r2SCAN meta-GGA gives an O atom (bonded to 1 In, 1 Ga and 2 Zn; 3.01 Å from the defect) at interstitial H (charge -1; as H on metal; nearest metals In at 1.9 Å, In at 2.1 Å, Ga at 3.1 Å, Ga at 3.1 Å and Zn at 3.4 Å) in low-density non-crystalline InGaZnO4 (mass density 5.24 g/cm³) (remark: such values missed their lab check; a learned potential made the glass; usually not the lowest form at this charge) a nuclear quadrupole coupling constant C_Q of ¹⁷O of 2.06 MHz and an EFG tensor asymmetry of 0.70.